DFT results

La5Nb2O12 in C2/m by r2SCAN meta-GGA => volume 15.6 Å³ per atom
Ni6PtO8 in Fm-3m by r2SCAN+U => volume 9.9 Å³ per atom
triclinic GaV5F24 (001) in P-1, no. 2 by r2SCAN+rVV10 => semilocal ionisation energy 8.49 eV, semilocal electron affinity 8.32 eV
tetragonal Sr7ZnSn8O24 in P4mm, no. 99, nonmagnetic calculation by r2SCANh => theoretical band gap 3.19 eV